Simulation summary

Crystal & Space group & Case & Method & Remark & Result \\
\hline
Zr$_3$TiN & R$\bar{3}$m, no. 166 & selenium substituting for nitrogen, site fraction 1/7 & HSE06 & - & electronic density of states near the Fermi level (within about 0.4 eV) 0.637 states/eV per atom \\
ordered Ba$_{0.5}$Sr$_{0.5}$Zn & R3m, no. 160 & neutral zinc vacancy defect (site 2 of 2), supercell of 28 atoms & PBEsol & - & electronic density of states near the Fermi level (within about 0.4 eV) 0.957 states/eV per atom \\
Cs$_2$MoBr$_6$ & Fm$\bar{3}$m, no. 225 & selenium substituting for bromine, site fraction 1/24 & AM05 & - & electronic density of states near the Fermi level (within about 0.4 eV) 0.376 states/eV per atom; spin polarization P close to the Fermi level 97.61 %; total spin moment m$_s$ of the cell 7.001 μ_B; maximum spin magnetic moment on a single atom 1.745 μ_B \\
HfPd$_4$In$_3$ & I4/mmm, no. 139 & - & HSE06 & doubtful: the k-mesh, or the interpolation on it, may be too coarse & electronic density of states near the Fermi level (within about 0.4 eV) 0.252 states/eV per atom \\
6R-TaS2 & R3m & In substituting for Ta (site 1 of 2), 1 in 8 & LDA & - & electronic density of states near the Fermi level (within about 0.4 eV) 0.460 states/eV per atom \\
Pd2Ag5 & C2/m & Cu substituting for Ag (site 1 of 3), 1 in 20 & HSE06 & - & electronic density of states near the Fermi level (within about 0.4 eV) 0.219 states/eV per atom \\
TaW$_3$S$_2$Se$_6$ & Pmm2, no. 25 & - & r2SCAN+rVV10 & - & electronic density of states near the Fermi level (within about 0.4 eV) 0.301 states/eV per atom \\
Sr$_3$LaTaAl$_3$O$_{12}$ & Amm2, no. 38 & - & r2SCAN+SOC & - & electronic density of states near the Fermi level (within about 0.4 eV) 0.429 states/eV per atom \\
Nb$_4$SiC$_2$P & P$\bar{6}$m2, no. 187 & germanium substituting for silicon, site fraction 1/4 & r²SCAN & - & electronic density of states near the Fermi level (within about 0.4 eV) 0.319 states/eV per atom \\
IrCoGa$_2$ & Fm$\bar{3}$m, no. 225 & neutral iridium-on-cobalt antisite defect, supercell of 32 atoms & r²SCAN & - & electronic density of states near the Fermi level (within about 0.4 eV) 0.373 states/eV per atom; spin polarization P close to the Fermi level 24.49 %; maximum spin magnetic moment on a single atom 1.314 μ_B \\
Ca2RhPt3Sn4 & P-4m2 & neutral Sn vacancy (site 1 of 3), 30-atom cell & rev-vdW-DF2 & - & electronic density of states near the Fermi level (within about 0.4 eV) 0.533 states/eV per atom \\
CaMg$_6$Cu$_6$ & C2/m, no. 12 & manganese substituting for copper (site 2 of 2), site fraction 1/12 & optB88-vdW & - & electronic density of states near the Fermi level (within about 0.4 eV) 0.457 states/eV per atom; spin polarization P close to the Fermi level -9.19 %; total spin moment m$_s$ of the cell 3.241 μ_B; maximum spin magnetic moment on a single atom 3.392 μ_B \\
AgCu$_7$ & Cmmm, no. 65 & neutral silver vacancy defect, supercell of 32 atoms & LDA & - & electronic density of states near the Fermi level (within about 0.4 eV) 0.298 states/eV per atom \\
Ti$_4$CdCu & Pmmn, no. 59 & - & r²SCAN & - & electronic density of states near the Fermi level (within about 0.4 eV) 0.734 states/eV per atom \\
Ti$_2$GaC & R$\bar{3}$m, no. 166 & neutral titanium-on-gallium antisite defect, supercell of 28 atoms & HISS & - & electronic density of states near the Fermi level (within about 0.4 eV) 0.398 states/eV per atom \\
La$_3$Sb & Pm$\bar{3}$m, no. 221 & gallium substituting for antimony, site fraction 1/8 & SG4 & - & electronic density of states near the Fermi level (within about 0.4 eV) 1.203 states/eV per atom \\
L12 NbRu$_3$ & - & - & WC & - & electronic density of states near the Fermi level (within about 0.4 eV) 1.122 states/eV per atom \\
Yb3Pt4 & R-3 & Au substituting for Pt (site 1 of 3), 1 in 16 & PBEsol & - & electronic density of states near the Fermi level (within about 0.4 eV) 6.587 states/eV per atom \\
CaRhN & P4/mmm, no. 123 & carbon substituting for nitrogen, site fraction 1/8 & PBEsol & - & electronic density of states near the Fermi level (within about 0.4 eV) 0.458 states/eV per atom \\
Ta$_2$W$_2$MoS$_{10}$ & Cm, no. 8 & - & HSE06+D3(BJ) & - & electronic density of states near the Fermi level (within about 0.4 eV) 0.163 states/eV per atom \\
CaLa$_2$CoBi & P4/mmm, no. 123 & neutral calcium-on-lanthanum antisite defect, supercell of 30 atoms & PBEsol & - & electronic density of states near the Fermi level (within about 0.4 eV) 0.607 states/eV per atom \\
Pt$_3$In$_7$ & Im$\bar{3}$m, no. 229 & titanium substituting for indium (4-fold site), site fraction 1/28 & HSE12s & - & electronic density of states near the Fermi level (within about 0.4 eV) 0.268 states/eV per atom \\
Pd$_3$NiSi$_4$ & Pm, no. 6 & - & r2SCAN+SOC & - & electronic density of states near the Fermi level (within about 0.4 eV) 0.279 states/eV per atom \\
ZrPd$_{14}$Au & P4/mmm, no. 123 & neutral oxygen interstitial, supercell of 32 atoms & HSE06 & - & electronic density of states near the Fermi level (within about 0.4 eV) 0.750 states/eV per atom \\